First-principles data

- a-InGaZnO₄ (low density, 4.75 g/cc), In atom (with a share of the trapped electrons; neighbours O at 2.15, 2.17, 2.19 and 2.58 Å; nearest metal Ga at 2.65 Å; 1.97 Å from the defect) at an O vacancy holding one H (charge -1; as H on metal; the missing O was bonded to 2 In and 1 Ga; nearest metals Ga at 1.9 Å, In at 2.0 Å, In at 2.2 Å, Zn at 3.3 Å and Zn at 3.4 Å): r²SCAN ΔSCF (remark: not checked against measurements; a learned potential made the glass; the structure isn't a minimum in HSE06; metals trap two of the electrons, and in HSE06 such forms are almost never as stable as charge +1; without the cell's charged background, about 0.2 eV higher per unit of positive charge) core-electron binding energy shift ΔCEBE of In 3d from the In mean in the defect-free film 0.09 eV